When Np3(SH)S5 in Cmc21 is calculated with r²SCAN, the Np 6d orbital occupancy per atom is 2.1, the Np 5f orbital occupancy per atom is 4.0, the neptunium 5f band centre (filled states only, Fermi level at zero) is -1.07 eV, the H 1s orbital occupancy per atom is 0.5, the hydrogen 1s band centre (filled states only, Fermi level at zero) is -6.37 eV and the S 3p orbital occupancy per atom is 4.5. We ran r2SCAN+U+rVV10 on C7H9CoNO7 in P-1 and found that its intralayer electron effective mass is 7.9 mₑ, its m*_DOS (electrons) is 7.4 mₑ, its N_C (300 K) is 5e+20 cm⁻³, its energy separation to the next conduction band of the same spin is 0.25 eV, its separation between the spin-up and spin-down conduction band minima is 0.02 eV and its hole effective mass m_p* is 2.9 mₑ. We ran r²SCAN on intermetallic Sc8Fe2Au in C2/m and found that its V/N is 21.0 Å³ per atom. When intermetallic VRu4Ga3 in I4/mmm is calculated with r²SCAN, the L* value is 80, the a* is 0.00, the b* value is 0.00 and the chroma (C*_ab) is 0.00. When A-type gadolinium oxide is calculated with r²SCAN, the effective mass of electrons is 2.40 mₑ. We ran GW (G₀W₀@r2SCAN) on In2SbP in I-42d and found that its theoretical minimum vertical gap between the valence and conduction bands is 0.72 eV, its spectral weight of the quasiparticle peak at the VBM is 0.74, its Z factor at the conduction band edge is 0.76, its theoretical E_g (with SOC) is 0.62 eV and its theoretical lowest direct bandgap including spin-orbit interaction is 0.62 eV. When intermetallic IrAg2Ga8 in C2/m is calculated with r²SCAN, the Re(ε) at 633 nm is -2.3 and the ε″(633 nm) is 37. When RbBe2MoF8 (rubidium beryllium molybdenum fluoride) in R-3 is calculated with r2SCAN+U, the net magnetic moment μ is 0.25 Bohr magnetons per atom. When scandium thiophosphate in P-1 is calculated with r2SCAN+rVV10, the slope of E_g versus pressure is -81.6 meV/GPa, the theoretical dE_g/d ln V is 1.68 eV, the theoretical slope of the minimum direct gap vs. ln(V/V_0) is 1.72 eV and the bulk modulus B is 20.6 GPa. When FePtPaO6 (iron platinum protactinium oxide) in P-31c is calculated with r2SCAN+U, the ΔE to next VB (same spin) is 0.02 eV. When KGaP2O7 in P21/c is calculated with r²SCAN, the E above hull is 0.0 meV/atom, the atomization energy per atom is 5.17 eV/atom and the ρ is 3.32 g/cm^3. We ran r²SCAN on Sn-119 Moessbauer spectrometry of intermetallic BaPt5Sn3 in Cmcm and found that its ⟨δ⟩ relative to CaSnO3 or SnO2 is 1.53 mm/s. We ran r2SCAN+rVV10 shifted to the HSE06 gap on RbC6HO4Cl2·2H2O in P21/c and found that its n (λ = 589 nm, E at 52° to c) is 1.89, its index of refraction at 26° to the a-axis for a wavelength of 589 nm is 2.35 and its refractive index for 589 nm light polarised parallel to the b-axis is 2.81. We ran r²SCAN on BaPdAsO6 in P312 and found that its formation energy per atom is -1.43 eV/atom. When KAg5S3 (potassium silver sulfide) in P-62c is calculated with r²SCAN, the theoretical minimum vertical gap between the valence and conduction bands is 0.82 eV. We ran r2SCAN+U on MgNiTi2O6 (magnesium nickel titanium oxide) in R3 and found that its ΔE to next VB (same spin) is 0.01 eV. When TiNb2Te4 in C2/m is calculated with r²SCAN, the mean Bader atomic volume of titanium is 12.3 Å^3, the mean Bader atomic volume of niobium is 16.3 Å^3 and the mean Bader atomic volume of tellurium is 31.9 Å^3. We ran r²SCAN on LaY2InC (lanthanum yttrium indium carbide) in P4/mmm and found that its mean Bader atomic volume of lanthanum is 24.0 Å^3, its mean Bader atomic volume of yttrium is 18.4 Å^3, its mean Bader atomic volume of indium is 47.9 Å^3 and its mean Bader atomic volume of carbon is 19.8 Å^3. When Sc2Ni5AlB2 (scandium nickel aluminum boride) in P4/mbm is calculated with r²SCAN, the maximum ρλ over the transport axes is 14.0 ×10⁻¹⁶ Ω m². We ran r²SCAN on RbNbNiS3 (rubidium niobium nickel sulfide) in P21/m and found that its mean Bader atomic volume of rubidium is 26.3 Å^3, its mean Bader atomic volume of nickel is 11.6 Å^3, its mean Bader atomic volume of niobium is 12.3 Å^3 and its mean Bader atomic volume of sulfur is 25.8 Å^3. When Li2In2Te3Se in C2 is calculated with r2SCAN+rVV10, the m_h at 17° to [100] is 0.24 mₑ, the hole effective mass along the b axis is 0.94 mₑ and the m_h at 17° to the (001) plane normal is 4.6 mₑ. When Mg2(BO3)F in R-3c is calculated with r2SCAN+SOC, the valence-band spin splitting is 0.00 meV, the VB spin-splitting coefficient α is 0.00 eV Å, the SOC-induced conduction-band spin splitting is 0.00 meV and the conduction-band spin-splitting coefficient α is 0.00 eV Å. When CrSI in Pmmn is calculated with r2SCAN+rVV10, the magnitude of m_s(Cr) with SOC is 2.80 Bohr magnetons and the spin contribution to the total magnetic moment with SOC is 3.00 μB per formula unit. When Cu2AuGaSe4 (copper gold gallium selenide) in I-42m is calculated with r²SCAN, the average Bader charge of Cu is 0.49 e, the average Bader charge of Au is 0.09 e, the average Bader charge of Ga is 1.03 e and the average Bader charge of Se is -0.52 e.